First-principles data

Calculations on CO2 adsorbed on amorphous Si3N4 with 4.3 NH2 and 4.3 NH per nm² (coverage 0.86 per nm², reacted: CH2NO2 (with NH2 from the surface, on Si)) with RPBE-D3//r2SCAN+rVV10 (remark: not checked against measurements; one small patch, and a learned potential made the glass; the surface is metastable, as it has a lower form; other products may be lower) yield a reactive adsorption energy relative to the gas-phase molecule (negative = exothermic) of -0.43 eV.
With PBE0-D3(BJ)//ωB97X-D3(BJ), we obtain for the gas-phase dissociation C6F12O → i-C3F7 + CF3CF2CO (parent molecule: perfluoro(2-methyl-3-pentanone)) (remark: not checked against measurements) a 0 K bond dissociation energy of 3.02 eV.
With r2SCAN meta-GGA, we obtain for an In atom (bonded to 5 O; 3.26 Å from the defect) at an O vacancy holding one H (charge +1; as H on metal; the missing O was bonded to 2 In and 1 Ga; nearest metals In at 2.0 Å, In at 2.2 Å, Ga at 2.9 Å, Ga at 3.1 Å and Zn at 3.2 Å) in low-density a-InGaZnO4 (ρ = 5.53 g/cm³) (remark: such values missed their lab check, which had only other elements; a learned potential made the glass) an indium-115 quadrupolar coupling C_Q of -73 MHz and an asymmetry parameter η of the electric field gradient tensor of 0.27.
Calculations on an ordered monolayer of the alkyne C10H18 (R-C≡CH → RCC* + ½ H2, R = octyl) on bare Cu(100) (3.94 molecules per nm², 1 per cell) with rev-vdW-DF2 (remark: this kind of calculation missed its lab check) yield a monolayer thickness d between the uppermost atoms of the uncoated substrate and of the molecules, neglecting H of 8.6 Å.
With r2SCAN+rVV10//rev-vdW-DF2, we obtain for ScCp2Cl* + Al(CH3)2* → ScCp2* + Al(CH3)2Cl* on the Al/Sc-terminated Al3Sc(111) surface (remark: the same calculation in rev-vdW-DF2 missed its lab check; the saddle is only one stage's, and another may be higher; DFT didn't follow the whole path) an activation energy E_a (reference: reactants adsorbed separately) of 0.52 eV.
With HSE06 on r2SCAN geometries, we obtain for a Zn atom (bonded to 4 O; to 5 O without the defect; 3.79 Å from the defect) at an O vacancy holding one H (charge -1; as H on metal; the missing O was bonded to 2 In and 1 Zn; nearest metals Zn at 1.8 Å, In at 2.1 Å, In at 2.3 Å, In at 3.3 Å and In at 3.4 Å) in a-In–Ga–Zn–O with cation ratio In:Ga:Zn = 2:1:3 (remark: such values missed their lab check; a learned potential made the glass; metals trap two of the electrons, and in HSE06 such forms are almost never as stable as charge +1; includes a lasting rearrangement of the glass) a ⁶⁷Zn NQCC (C_Q) of -25.3 MHz.
With r2SCAN+rVV10, we obtain for the reaction O-SiMe2(NMe2)* → O-SiHMe2* + MeN=CH2 (β-hydride elimination; following O-H* + SiMe2(NMe2)2 → O-SiMe2(NMe2)* + HNMe2; the grafted Si is bonded to one O of the surface) on silanol-terminated SiO2(101) in the α-cristobalite structure, α_OH = 4.9 OH/nm² (single silanols only) (in-plane supercell area 1.63 nm²) a ZPE correction to the barrier of -0.17 eV and a zero-point vibrational energy (ZPVE) correction to the reaction energy for forming the separated products of -0.20 eV.
With PBE0-D3(BJ)//ωB97X-D3(BJ), we obtain for the gas-phase dissociative ionization e⁻ + InMe2(OSiMe3) → InMe(OSiMe3) + CH3⁺ + 2 e⁻ (remark: not checked against measurements) a thermochemical threshold E_th(0 K) of 12.53 eV.
With harmonic transition-state theory on r2SCAN+rVV10//rev-vdW-DF2, we obtain for AlH3Br* → AlH2Br* + H* on Mo(110) (remark: the same calculation in rev-vdW-DF2 missed its lab check on barriers) a log10(k_rev/s⁻¹) at 300 °C, per site at unit coverages of 11.4.
Calculations on an ordered monolayer of the alkyne C20H38 (R-C≡CH → RCC* + ½ H2, R = octadecyl) on bare Ru(0001) (4.54 molecules per nm², 2 per cell) with rev-vdW-DF2 (remark: not checked against measurements) yield a SAM formation energy per molecule vs the unfunctionalized surface and gas-phase precursor (negative if exothermic) of -3.96 eV, an area-normalised energy of reaction between the uncoated substrate and the vapour (negative when exothermic) of -17.9 eV/nm² and a substrate workfunction (WF) before SAM deposition of 5.37 eV.
Calculations on TiCp(NH)Cl adsorbed on N/Ti-terminated TiN(100) with rev-vdW-DF2 yield a nearest surface N distance from adsorbate Ti of 2.04 Å, a nearest-neighbor distance from adsorbate Ti to surface Ti of 2.83 Å, a nearest surface Ti distance from adsorbate Cl of 2.52 Å, a nearest surface Ti distance from adsorbate N of 2.02 Å, a r_max(Ti–C), adsorbate-internal bonds of 2.42 Å and a d_max(C-C) within the adsorbate of 1.44 Å.
Calculations on BH2OH adsorbed on the W(110) surface with r2SCAN+rVV10//rev-vdW-DF2 (remark: the same calculation in rev-vdW-DF2 missed its lab check on binding energies) yield a harmonic ΔG_ads at 200 °C, 10 Pa of -1.41 eV, a harmonic ΔG_ads at 300 °C, 10 Pa of -1.13 eV and a harmonic ΔG_ads at 400 °C, 10 Pa of -0.86 eV.
With RPBE//r2SCAN+rVV10, we obtain for the reaction O-H* + O-SiH2Cl* → (O)2SiH2* + HCl (later ligand exchange; following O-H* + SiH2Cl2 → O-SiH2Cl* + HCl; the grafted Si is bonded to one O of the surface) on Si(100)-(2×1), with one OH and one H on each dimer, and every OH on the same side of the row (1.18 nm² cell) (remark: not checked against measurements) an energy change of reaction, final state = separated products of 0.23 eV, a reaction energy ΔE before by-product desorption, products adsorbed of 0.41 eV and a desorption energy of the volatile product of -0.18 eV.
With transition-state theory on ωB97M-V//r2SCAN+rVV10, we obtain for HfCl4 adsorbed on a full inhibitor layer of ethanol (bound by EtOH + OH* → C2H5O* + H2O; 5.9 per nm²), less one molecule per cell, on non-crystalline HfO2 with 6.7 surface OH groups per square nanometer (in-plane cell area 1.19 nm²) (remark: not checked against measurements; it binds more strongly between the inhibitors; one patch of a glass that a learned potential made; rates may be too high at low temperature; with estimated vibrations) an Arrhenius activation energy of molecular desorption at 250 °C of 0.56 eV, a log10 of the first-order rate constant for molecular desorption in s⁻¹ at 150 °C of 9.8, a log10 of the first-order rate constant for molecular desorption in s⁻¹ at 250 °C of 11.1 and a log10 of the first-order rate constant for molecular desorption in s⁻¹ at 350 °C of 12.0.
With HSE06-D3(BJ)//r2SCAN+rVV10, we obtain for the reaction O-H* + GaCl3 → O-GaCl2* + HCl at a full inhibitor layer of (dimethylamino)trimethylsilane (bound by SiMe3(NMe2) + H* → SiC3H9* + C2H7N; 2.7 per nm²) on non-crystalline Al2O3 with 7.2 surface OH groups per square nanometer (in-plane cell area 1.11 nm²) (remark: not checked against measurements; one patch of a glass that a learned potential made; the slab has a lower form) an E_TS relative to the separated reactants of -0.14 eV, an activation energy from the adsorbed state of 1.23 eV, a ΔE‡ shift of the TS level by the inhibitor (inhibited − uninhibited, best site on each) of 0.84 eV, a reaction energy with the products still adsorbed, referenced to the separated reactants of -0.59 eV and a reaction energy from the separated reactants to the separated products of -0.25 eV.
Calculations on Os on Si's site in 4H-SiC (space group P63mc) (on the quasi-cubic site of Si, net spin 2 μB at charge +2 and 1 μB at charge +1) with DD-r2SCAN (remark: such values missed their lab check) yield a relaxation energy in charge state +2, from the equilibrium geometry of charge state +1 of 0.26 eV, an electron–phonon coupling strength (Huang–Rhys factor) in charge state +2, from the geometry of charge state +1 of 3.1, an effective phonon energy ħΩ in charge state +2, along the +2/+1 configuration coordinate of 70 meV, a relaxation energy in charge state +1, from the equilibrium geometry of charge state +2 of 0.26 eV, an electron–phonon coupling strength (Huang–Rhys factor) in charge state +1, from the geometry of charge state +2 of 3.1 and an effective phonon energy ħΩ in charge state +1, along the +2/+1 configuration coordinate of 71 meV.
With RPBE//rev-vdW-DF2, we obtain for Co/Si-terminated CoSi(100) with adsorbed HN(CH3)2 (remark: the same calculation in rev-vdW-DF2 missed its lab check) a binding energy to the surface (negative if bound) of -0.66 eV and a formation energy relative to CH4(g), NH3(g) and H2(g) of 1.53 eV.
Calculations on the gas-phase reaction SiF3(OtBu) → SiF2(OtBu) + F with ωB97M(2)//PBE0-D3(BJ) yield a bond strength as the dissociation enthalpy at T = 298 K of 680.0 kJ/mol.
Calculations on the isolated neutral Ti–Bi diatomic system (putative electronic ground state) with scalar-relativistic r2SCAN yield a HOMO energy at 0.7 Å of -3.50 eV, a HOMO energy at 0.8 Å of -3.73 eV, a HOMO energy at 0.9 Å of -4.79 eV, a HOMO energy at 1 Å of -4.82 eV, a HOMO energy at 1.1 Å of -4.06 eV and a HOMO energy at 1.2 Å of -4.33 eV.
Calculations on vacancy-mediated tungsten diffusion in TiB2 (space group P6/mmm) (at a Ti lattice site with a paired Ti vacancy, rich limits bounded by the pure elements or by spontaneously forming vacancies, no competing compounds included) with optB86b-vdW on r2SCAN geometries (remark: the same calculation in r2SCAN missed its lab check; may not be converged with the cell's size; diffusion in real samples may be far faster) yield a diffusion activation energy at the equilibrium vacancy concentration under Ti-rich conditions of 12.31 eV and a diffusion activation energy at the equilibrium vacancy concentration under B-rich conditions of 9.02 eV.
With r2SCAN+rVV10//rev-vdW-DF2, we obtain for surface-bound AlH2Br on aluminum-terminated Al3Ta(110) (remark: the same calculation in rev-vdW-DF2 missed its lab check on binding energies) a harmonic ΔG_ads at 200 °C, 10 Pa of -1.10 eV, a harmonic ΔG_ads at 300 °C, 10 Pa of -0.83 eV and a harmonic ΔG_ads at 400 °C, 10 Pa of -0.57 eV.
With PBEsol on rescaled r2SCAN geometries, we obtain for C at a vacancy trap on the Si sublattice of Ni2Si (space group Pnma) (C with 6 Ni neighbors, incl. vacancy formation, μ_C from diamond, μ_Si from pure Si) (remark: not checked against measurements) a solution energy without ZPE correction of 3.66 eV.
Calculations on a single W adatom on Re(0001) with RPBE (remark: the same calculation in r2SCAN+rVV10 missed its lab check on metal adatoms) yield an energy of adsorption from the free atom (negative for stable adsorption) of -5.949 eV.
Calculations on R3m InGaZnO4 with 25% of the In atoms replaced by Sb (3.1×10²¹ cm⁻³) (Ga and Zn ordered into separate layers, periodic impurities in the neutral charge state, lattice vectors from r2SCAN before doping, SOC off) with HSE06 on r2SCAN geometries (remark: not checked against measurements; one dopant per cell can't show mixed charge states) yield a number of delocalized host-band carriers per dopant atom of 0.00.